Simulation summary

amorphous SiO2 with 4.1 OH per nm², methoxo(methyl)bis(methylcyclopentadienyl)hafnium adsorbed on a full inhibitor layer of trimethoxy(propyl)silane (bound by Si(nPr)(OMe)3 + H* → SiC5H13O2* + CH4O; 2.8 per nm²), less one molecule per cell,, 1.45 nm² cell, gas at 10 Pa
functional: transition-state theory on rev-vdW-DF2//r²SCAN+rVV10
remark: not checked against measurements; one patch of a glass that a learned potential made; the slab has a lower form; with estimated vibrations
common logarithm of the fraction of sites occupied by the intact molecule at equilibrium at 250 °C, disregarding reactions: -8.3